Computed values

Within r2SCAN+rVV10+SOC, a nearest-neighbor Cl_Se–Cl_Se pair on opposite sides of a free-standing 2H-WSe2 monolayer (remark: such values missed their lab check) is found to have a transition level ε(-/0) measured from the VBM of 1.37 eV, a transition level ε(-/0) measured down from the CBM of 0.04 eV and a CTL (0/-1) w.r.t. vacuum of -3.72 eV.

Within DD-RSH-CAM, a substitutional rhenium impurity at the zinc site in zinc blende ZnSe (remark: spin-orbit coupling matters here, and is left out; less sure for a partly filled d or f shell) is found to have a transition level ε(+/2+) measured from the VBM of 0.68 eV, a transition level ε(+/2+) measured down from the CBM of 2.41 eV, a transition level ε(0/+) measured from the VBM of 1.46 eV and a transition level ε(0/+) measured down from the CBM of 1.62 eV.

C on S's site beside C on S's site across the layer in free-standing monolayer 2H-WS2 was studied in rev-vdW-DF2 (remark: such values missed their lab check), where its transition level ε(0/+) measured from the VBM equals -0.28 eV, its transition level ε(0/+) measured down from the CBM equals 2.15 eV, its CTL (+1/0) w.r.t. vacuum equals -6.21 eV, its transition level ε(-/0) measured from the VBM equals 0.91 eV, its transition level ε(-/0) measured down from the CBM equals 0.96 eV and its CTL (0/-1) w.r.t. vacuum equals -5.02 eV.

Interstitial C in galena (PbS) (space group Fm-3m) was studied in r2SCAN+rVV10 with HSE06 band edges (remark: a lower state may be missing; spin-orbit coupling matters here, and is left out; a charge may not be stable; this method missed its lab check), where its transition level ε(+/4+) measured from the VBM equals 0.20 eV and its transition level ε(+/4+) measured down from the CBM equals 0.60 eV.

A substitutional lithium impurity at the yttrium site in YAG (Y3Al5O12) (space group #230) was studied in r2SCAN with HSE06 band edges + a polaron self-interaction correction (remark: the host's gap may be too narrow), where its transition level ε(2-/-) measured from the VBM equals 2.23 eV and its transition level ε(2-/-) measured down from the CBM equals 4.02 eV.

zirconium ad-atom on a single freestanding sheet of 2H-phase MoSe2 was studied in dielectric-dependent range-separated hybrid r2SCAN (remark: such values missed their lab check), where its transition level ε(+/2+) measured from the VBM equals 0.52 eV, its transition level ε(+/2+) measured down from the CBM equals 1.92 eV and its CTL (+2/+1) w.r.t. vacuum equals -5.47 eV.

Within r2SCAN+rVV10 with HSE06 band edges, a substitutional lanthanum impurity at the molybdenum site in 2H-MoTe2 (remark: the carriers may be the host's own; less sure for a partly filled d or f shell; this method missed its lab check) is found to have a transition level ε(-/0) measured from the VBM of 0.51 eV, a transition level ε(-/0) measured down from the CBM of 0.68 eV, a transition level ε(2-/-) measured from the VBM of 0.79 eV and a transition level ε(2-/-) measured down from the CBM of 0.40 eV.

Within DD-RSH-CAM + a hydrogenic model with r2SCAN's band mass, a substitutional erbium impurity at the cadmium site in zinc blende CdTe (space group #216) (remark: spin-orbit coupling matters here, and is left out; this method missed its lab check; 4f levels left out) is found to have a transition level ε(0/+) measured from the VBM of 1.95 eV and a transition level ε(0/+) measured down from the CBM of 0.01 eV.

A missing scandium atom in cubic Sc2O3 (space group #206) (6-fold O-coordinated Sc site, mean distance 2.12 Å, total magnetic moment 1 μB for q = -2 and 0 μB for q = -3) was studied in r2SCAN (remark: one charge is never the lowest (negative U); this method missed its lab check), where its transition level ε(3-/2-) measured from the VBM equals 0.77 eV and its transition level ε(3-/2-) measured down from the CBM equals 3.67 eV.

Within G0W0@r2SCAN + r2SCAN relaxation energies, a substitutional bismuth impurity at the silicon site in sinoite (Si2ON2) (remark: spin-orbit coupling matters here, and is left out; an unsure finite-size correction; the host's gap may be too narrow; not converged with the cell's size; not checked against measurements) is found to have a transition level ε(3-/-) measured from the VBM of 6.20 eV and a transition level ε(4-/3-) measured from the VBM of 6.57 eV.

Within DD-r2SCAN, Li on Al's site next to Zn on Al's site in wurtzite AlN (space group P63mc) (in its lowest form at each charge) (remark: the pair may not be bound; not checked against measurements) is found to have a transition level ε(2-/-) measured from the VBM of 2.20 eV, a pressure coefficient of the (-1/-2) transition level relative to the valence band maximum of 0 meV/GPa and a shift per unit pressure of the (-1/-2) trap depth measured from the conduction band edge, EC − ET of 44 meV/GPa.

Within HSE06, a pair made of a substitutional silicon impurity at the lanthanum site and a substitutional strontium impurity at the lanthanum site in hexagonal La2O3 (space group #164) (ground-state structure at each charge state q) (remark: its two charges lie on unlike sites or axes; not checked against measurements) is found to have a transition level ε(2-/0) measured from the VBM of 4.83 eV, a pressure coefficient of the (0/-2) transition level relative to the valence band maximum of 35 meV/GPa and a shift per unit pressure of the (0/-2) trap depth measured from the conduction band edge, EC − ET of -29 meV/GPa.

Boron in an interstitial position in C (space group #227) (net magnetization 0 μB (q = -1), 1 μB (q = -2), metastable geometry for q = -1) was studied in DD-r2SCAN (remark: the same atoms are lower as another defect), where its transition level ε(2-/-) measured from the VBM equals 5.00 eV and its transition level ε(2-/-) measured down from the CBM equals 0.59 eV.

Within HSE06, a substitutional carbon impurity at the oxygen site in tetragonal rutile SnO2 (net magnetization 0 μB (q = +4), 1 μB (q = +3), metastable geometry for q = +3) (remark: it has rearranged away from the named sites; one charge is never the lowest (negative U); the same atoms are lower as another defect; an unsure charge correction) is found to have a transition level ε(3+/4+) measured from the VBM of 2.33 eV and a transition level ε(3+/4+) measured down from the CBM of 0.53 eV.

Within HISS, Cd on Ga's site next to Cd on Ga's site in wurtzite GaN (space group P63mc) (net spin 2 μB at charge 0 and 1 μB at charge -1) (remark: this method missed its lab check) is found to have a transition level ε(-/0) measured from the VBM of 0.60 eV and a transition level ε(-/0) measured down from the CBM of 3.46 eV.

Within r2SCAN, a pair made of a substitutional titanium impurity at the zirconium site and a missing oxygen atom in monoclinic ZrO2 (space group #14) (ground-state structure at each charge state q) (remark: not checked against measurements) is found to have a transition level ε(0/+) measured from the VBM of 3.46 eV, a pressure coefficient of the (+1/0) transition level relative to the valence band maximum of 6 meV/GPa and a shift per unit pressure of the (+1/0) trap depth measured from the conduction band edge, EC − ET of -5 meV/GPa.